{"compound": "clean InAs(110)", "system": "reaction H2Se(g) → SeH* + H* (dissociative adsorption; SeH goes to the In atom and H to the As atom) at two bonded surface atoms (bare In and bare As), 1.57 nm² cell", "method": "r2SCAN+rVV10", "zero-point energy correction to the activation energy from the adsorbed state [eV]": -0.07, "zero-point vibrational energy (ZPVE) correction to the TS energy, relative to the separated reactants [eV]": -0.03, "zero-point vibrational energy (ZPVE) correction to the adsorption energy of the reactant before it reacts [eV]": 0.04, "zero-point vibrational contribution to the energy of reaction, with the separated reactants as the zero of energy and the product as the final state [eV]": 0.04}
{"compound": "bare Al(111) substrate", "system": "ordered monolayer of the carboxylic acid C5H10O2 (R-COOH → RCOO* + ½ H2, R = butyl), 4.84 molecules per nm², 1 per cell", "method": "rev-vdW-DF2", "remark": "this kind of calculation missed its lab check", "z_max(molecules) − z_max(uncoated surface), excluding H atoms [Å]": 7.0}
{"compound": "monoclinic InGaZnO₄", "space_group": "P2/m", "system": "point defect Fᵢ, Ga and Zn ordered in rows, charge +2, spin 3/2, about Cs symmetry, nucleus: In with 6 O at 2.14 to 2.25 Å, 7.38 Å from the atom with the most spin, mean of 2 alike", "method": "PBEsol on HSE06 geometries", "remark": "the isotropic part lacks core polarization", "indium-115 isotropic HFC constant [MHz]": -4.74, "anisotropic ¹¹⁵In hyperfine interaction constant b (A∥ = a + 2b) [MHz]": 0.09}
{"compound": "TiN(111), with a full layer of O in the places of the next N, and H on one O in three", "system": "band of the umbrella of CH3 bonded to Si (3 modes per cell) at the reacting site after the step O-H* + SiMe3(NMe2) → O-SiMe3* + HNMe2, 0.9 nm² cell", "method": "rev-vdW-DF2", "remark": "such values missed their lab check in r2SCAN+rVV10; an idealized termination; the product may have lower forms", "intensity-weighted harmonic frequency ΣI_iω_i/ΣI_i [cm^-1]": 1237}
{"compound": "cubic ordered In₀.₂₅Al₀.₇₅As", "space_group": "P-43m", "system": "point defect Cᵢ, an ordered alloy", "method": "DD-RSH-CAM", "remark": "a charge may not be stable; a lower state may be missing; this method missed its lab check", "(−/2−) double acceptor level above the valence band [eV]": 2.08, "(−/2−) double acceptor level below the conduction band [eV]": 0.18}
{"compound": "zinc-blende InP", "space_group": "F-43m", "system": "Ta on In's site, in its lowest form at each charge", "method": "DD-r2SCAN", "relaxation volume (charge state +2, electron reservoir at the VBM) [Å3]": 0.6, "relaxation volume (charge state +2, electron reservoir at the CBM) [Å3]": 28.7, "dE_f/dε_∥ ((001) biaxial strain, tension positive, charge state +2, E_F = E_VBM) [meV/%]": -3, "formation energy change per unit tensile strain under [110] uniaxial stress, q = +2, E_F at the valence band maximum [meV/%]": -1}
{"compound": "a-In-Zn-O (cation ratio In:Zn = 1:1)", "system": "Zn atom (neighbours O at 1.87, 1.95 and 2.12 Å; H at 1.71 Å; nearest metal In at 2.88 Å; 1.71 Å from the defect) at an O vacancy holding one H (charge +1; as H on metal; the missing O was bonded to 2 In and 2 Zn; nearest metals Zn at 1.9 Å, In at 2.1 Å, In at 2.2 Å, Zn at 2.3 Å and Zn at 3.0 Å)", "method": "r²SCAN", "remark": "such values missed their lab check; a learned potential made the glass", "⁶⁷Zn NMR quadrupolar coupling parameter C_Q [MHz]": -26.3, "EFG asymmetry parameter η": 0.57}
{"compound": "nitrogen vacancy near the Al₂SiO₅/GaN(0001) interface", "system": "6.2 Å into the GaN from interface 2, the N face, (000-1), of GaN against Al2SiO5, at a site bonded to 4 Ga", "method": "HSE", "remark": "one site in one model; this method missed its lab check", "thermodynamic charge-state transition energy (+3/+1) from the valence band top of GaN [eV]": 0.42, "E_c − E(+3/+1), GaN [eV]": 2.79, "ε(+3/+1) − E_VBM, a-Al₂SiO₅ [eV]": 1.37, "trap level (+3/+1) below E_C of a-Al₂SiO₅ [eV]": 4.35, "thermodynamic charge-state transition energy (+1/0) from the valence band top of GaN [eV]": 2.98, "E_c − E(+1/0), GaN [eV]": 0.23}
{"compound": "Sn adatom on free-standing 1H-WS₂ monolayer with a WS_6 vacancy, one W removed with all six nearest S", "method": "rev-vdW-DF2 on r2SCAN+rVV10 geometries", "remark": "the same calculation in r2SCAN+rVV10 missed its lab check; the empty opening is metastable", "E_sheet + E_free atom − E_sheet+atom at the most stable site [eV]": 7.63, "ΔE at the most stable site, relative to an adatom on the defect-free sheet [eV]": -6.59}
{"compound": "oxidative addition (OA) saddle point of the gas-phase reaction IrCl(CO)₂ + CH₄ → IrH(CH₃)Cl(CO)₂", "system": "singlet path", "method": "ωB97X-D3(BJ)", "imaginary frequency magnitude [cm^-1]": 920, "net Hirshfeld charge on the first reactant moiety [e]": -0.05}
{"compound": "palladium (100) surface, bare before adsorption, with 19.8 × 10¹⁴ Cl atoms/cm² adsorbed", "system": "1.21 nm² cell", "method": "r2SCAN+rVV10", "remark": "a rebuilt layer, which a real surface needn't reach; from a provisional projection; its electronic state is in doubt; r2SCAN+rVV10's magnetism here may be an artefact", "initial mean ICOHP of intact Pd–Pd backbonds, surface Pd later bonded to 1 added Cl [eV]": -0.87, "post-modification mean ICOHP of surviving Pd-Pd back bonds at surface Pd bonded to 1 added Cl [eV]": -0.86}
{"compound": "otherwise clean GaAs(110) surface", "system": "reaction AsH3(g) + Cl* → AsH2* + HCl(g) (exchange with a surface group; the molecule's H atom bonds to the surface group's Cl atom, and the rest of the molecule stays on the surface) at a surface Ga atom, a neighbouring As bears H, 1.35 nm² cell", "method": "r2SCAN+rVV10", "remark": "not checked against measurements; the barrier may be largely the molecule's release from another site", "barrier height referenced to the adsorbed state [eV]": 1.38, "E_TS relative to separated reactants [eV]": 0.50, "reverse activation barrier measured from the adsorbed final state [eV]": 0.01, "maximum uphill energy along the full pathway through desorption, from any state to any later one [eV]": 1.75}
{"compound": "ordered Hf₀.₅Zr₀.₅O₂", "space_group": "Pc", "system": "Ta_Hf-Al_Hf, polar orthorhombic phase, Hf and Zr in alternate (001) planes, charge +1, spin 1/2, about C1 symmetry, nucleus: Al with 6 O at 1.91 to 1.98 Å, part of the defect, 1.95 Å from the atom with the most spin", "method": "DD-PBE0 on HSE06 geometries", "²⁷Al C_Q [MHz]": 3.29, "Voronoi spin population of the atom [electrons]": -0.009}
{"compound": "polar o-phase (Pca21) HfO₂ (111) film with 2 layers of metal ions and vacuum on both sides", "system": "polar axis c, 1×2 cell, with 1 × (O²⁻ added on the positive face and O²⁻ taken off on the negative face) per 90 Å² cell, faces named by its polarization as cut", "method": "LDA on r2SCAN+rVV10 geometries", "remark": "not checked against measurements; the film left that phase as it relaxed, and what it became depends on the search", "slab energy in excess of the bulk crystal divided by the total area of both surfaces [J/m2]": 1.373, "energy above the bulk monoclinic (P21/c) polymorph [meV per cation]": 1010.8, "(E − E_bare)/N for N charge pairs placed on the film's surfaces [eV]": -1.712, "vacuum level difference between the polar faces (positive minus negative) [eV]": 0.03}
{"compound": "CH₃(ads) on Ru(10-15) at a preadsorbed dmpd coverage of 1.2 nm⁻²", "system": "1.69 nm² cell, dmpd: 2,4-dimethylpentadienyl", "method": "optB88-vdW//rev-vdW-DF2", "remark": "the same calculation in rev-vdW-DF2 missed its lab check on clean surfaces; the clean surface's cell may differ in width", "change in E_ads with respect to the pristine surface (positive = less strongly bound) [eV]": 0.05}
{"compound": "non-crystalline In–Ga–Zn oxide with [In]:[Ga]:[Zn] = 4:1:1", "system": "O atom (bonded to 4 In; 3.35 Å from the defect) at an O vacancy holding one H (charge +1; as H on metal; the missing O was bonded to 3 In; nearest metals In at 2.1 Å, In at 2.2 Å, In at 2.2 Å, In at 3.0 Å and In at 3.5 Å)", "method": "LAK on r2SCAN geometries", "remark": "such values missed their lab check; a learned potential made the glass", "electric quadrupole coupling constant C_Q of the O-17 nucleus [MHz]": -3.02}
{"compound": "(101) surface of α-cristobalite SiO₂ with 4.9 Q³ silanols per nm²", "system": "reaction Zr-O-H* + GaMe3 → Zr-O-GaMe2* + CH4 (next cycle's ligand exchange; following O-H* + ZrCl4 → O-ZrCl3* + HCl and then O-ZrCl3* + H2O → O-ZrCl2(OH)* + HCl and then O-ZrCl2(OH)* + H2O → O-ZrCl(OH)2* + HCl and then O-ZrCl(OH)2* + H2O → O-Zr(OH)3* + HCl; the grafted Zr is bonded to one O and one OH of the surface), 1.63 nm² cell", "method": "transition-state theory on RPBE//r2SCAN+rVV10", "remark": "r2SCAN+rVV10 missed its lab check on barriers", "log10 of the barrier-crossing rate in s⁻¹ per vacant site from the gas phase at 100 °C and 1 Torr": -11.9, "log10 of the barrier-crossing rate in s⁻¹ per vacant site from the gas phase at 200 °C and 1 Torr": -9.5, "log10 of the barrier-crossing rate in s⁻¹ per vacant site from the gas phase at 300 °C and 1 Torr": -7.9, "log10 of the barrier-crossing rate in s⁻¹ per vacant site from the gas phase at 400 °C and 1 Torr": -6.8}
{"compound": "hydroxylated (0001) face of wurtzite-phase ZnO with bridging OH at an areal density of 5.6 nm⁻²", "system": "those unreacted O-H bonds that were held in place (3 per cell) around the step O-H* + MoO2Cl2 → O-MoO2Cl* + HCl, 1.1 nm² cell", "method": "finite-field PBEsol", "remark": "not checked against measurements; the slab has an unscreened polarization field; the product may have lower forms; each bond is taken as a local mode", "total IR intensity of their stretching modes after the reaction step (electric field normal to the surface) [km/mol]": 24}
{"compound": "a-In-Ga-O (cation ratio In:Ga = 2:1)", "system": "O atom (bonded to 3 In and 1 Ga; 2.60 Å from the defect) at interstitial H (charge +1; as a hydroxyl; nearest metals In at 2.6 Å, In at 2.6 Å, In at 2.8 Å, Ga at 2.8 Å and Ga at 3.0 Å)", "method": "HSE06 on r2SCAN geometries", "remark": "such values missed their lab check; a learned potential made the glass", "electric quadrupole coupling constant C_Q of the O-17 nucleus [MHz]": -2.26}
{"compound": "one Pt adatom on the Rh(111) surface biaxially compressed by 1.5%", "method": "transition-state theory on RPBE with PBEsol's prefactor", "remark": "not checked against measurements", "rate constant k_hop(25 °C) per path, easiest direction [s⁻¹]": 1.7e+09, "rate constant k_hop(100 °C) per path, easiest direction [s⁻¹]": 6.5e+09, "rate constant k_hop(250 °C) per path, easiest direction [s⁻¹]": 3.1e+10, "rate constant k_hop(400 °C) per path, easiest direction [s⁻¹]": 7.4e+10}
{"compound": "amorphous Ga₂O₃", "system": "Ga atom (bonded to 5 O; 3.57 Å from the defect) at an O vacancy holding one H (charge +1; as H on metal; the missing O was bonded to 3 Ga; nearest metals Ga at 1.6 Å, Ga at 2.8 Å, Ga at 3.0 Å, Ga at 3.1 Å and Ga at 3.3 Å)", "method": "r²SCAN", "remark": "such values missed their lab check; a learned potential made the glass", "C_Q (e²qQ/h) of ⁷¹Ga [MHz]": 10.8, "EFG asymmetry parameter η": 0.69}
{"compound": "Ga on In's site beside a vacancy of Se in free-standing monolayer InSe", "method": "HSE", "remark": "a charge is only barely stable", "charge state with the lowest formation energy at midgap E_F [e]": 0.00, "largest stable q (signed) [e]": 2, "minimum stable defect charge q_min [e]": -1}
{"compound": "F-terminated α-Al₂O₃(0001) (10.2 F/nm²)", "system": "reaction Al(CH3CN)* + CH3CN(g) → Al(CH3CN)2* at a top Al atom (originally bonded to 3 F and 3 O), in a rebuilt form of the surface, 1.37 nm² cell", "method": "r2SCAN+rVV10", "remark": "not checked against measurements; a state may be metastable; the surface has many rebuilt forms, and lower ones may exist", "reaction energy of the ligand's uptake [eV]": -1.00}
{"compound": "zircon-type ZrSiO₄", "system": "point defect Cd_Si", "method": "r²SCAN", "r_min(Cd–O), charge state q = +2 [Å]": 2.04, "off-center displacement of Cd (charge state +2) [Å]": 1.67, "r_min(Cd–O), charge state q = +1 [Å]": 2.01, "off-center displacement of Cd (charge state +1) [Å]": 1.38, "r_min(Cd–O), charge state q = -1 [Å]": 1.95, "off-center displacement of Cd (charge state -1) [Å]": 0.56}